Calculated properties

crystal  symmetry  system  theory  calculated Kane energy of the transition across the least direct gap [eV]
Zn4Sn2SeS3Cl8  Pm  -  r²SCAN+rVV10  0.00
Ti₄GaLa₅O₁₇  Pnnm  -  r²SCAN  0.08
BOF  Pca21  gap: G0W0, wavelength: 308, thickness: 500  r²SCAN  0.18
GeAsH  P3m1  -  r²SCAN+rVV10  15.62
Ga₂Se₅  I4/m  -  r²SCAN  2.42
Hf₂O₃Se  P2₁  gap: HSE06, wavelength: 589, thickness: 500  r²SCAN+rVV10  0.38
Fe2CoAs2P4  P-1  gap: G0W0, wavelength: 248, thickness: 500  r²SCAN  0.01
Al₃GaTe₆  P1  -  r²SCAN+rVV10  0.02
CdCuK₂SiAs₃  Pm  -  r²SCAN  0.00
ReWBa₂Rb₃SiO₁₂  P-1  gap: HSE06, wavelength: 589, thickness: 500  r²SCAN  0.00
Ti₂YLaO₅S₂  I4mm  gap: HSE06, wavelength: 589, thickness: 500  r²SCAN  0.01
K₂Se₅ (dipotassium pentaselenide)  Cmcm  -  r²SCAN+rVV10  0.00